HSE06 run on hexagonal La2O3 in P-3m1, vacancy of La, charge 0, spin 1/2, about C1 symmetry, nucleus: La with 7 O at 2.28 to 2.81 Å, 4.03 Å from the atom with the most spin (remark: a lower, rearranged state exists; the state is in doubt; the isotropic part lacks core polarization) finished: isotropic ¹³⁹La hyperfine coupling a = -3.50 MHz, axial ¹³⁹La hyperfine coupling b (A∥ = a + 2b) = 0.55 MHz